Crystal & Case & Theory & Remark & Result \\
\hline
clean Mo(110) surface & reaction Ru(tmm)(CO)3 → Ru(tmm)(CO)2* + CO* (Ru(tmm)(CO)3 = tricarbonyl(trimethylenemethane)ruthenium) at a full inhibitor layer of acetic acid (bound by AcOH → C2H3O* + O* + ½ H2; 3.9 per nm²), less one molecule per cell,, A = 1.54 nm² per cell & optB88-vdW//r2SCAN+rVV10 & not checked against measurements; the inhibitors move aside, over an unknown barrier & ΔE, separated reactants → adsorbed products -0.90 eV \\
loss of one H atom from adsorbed CH$_{3}$NC(CH$_{3}$)NC to the Ru(0001) surface, leaving CH$_{2}$NC(CH$_{3}$)NC* and H* & - & rev-vdW-DF2 & not checked against measurements & surface reaction energy ΔE, each adsorbate in its own cell -0.36 eV \\